Computed values

formula & symmetry & system & functional & remark & result \\
\hline
BaHgGa2Al & I-4m2 & - & DFT-r2SCAN & - & D$_{calc}$ 7.095 g/cm3; avg. NN distance r$_{NN}$ 2.840 angstrom; a-axis lattice constant 4.562 angstrom; unit-cell parameter c 11.34 angstrom; average distance from the Hg site to its 4 nearest neighbors 2.746 angstrom \\
KRbTl$_{2}$O$_{2}$ & Cm, #8 & biaxial ε$_{∥}$ = -1.6%, (010) plane & DFT-PBEsol & - & strain energy 1.903 meV per atom; direction-averaged in-plane stress σ$_{ip}$ (positive for tension) -0.809 GPa \\
Zr$_{3}$Zn$_{2}$In & P4/mmm, #123 & - & DFT-HSE06 & - & volume per atom 19.6 Å³ per atom \\
NaCu$_{3}$O$_{2}$ & P$\bar{3}$m1, #164 & - & MACE-MPA-0 (machine-learned potential) & without LO-TO splitting & highest optical phonon frequency at Γ 574 cm^-1 \\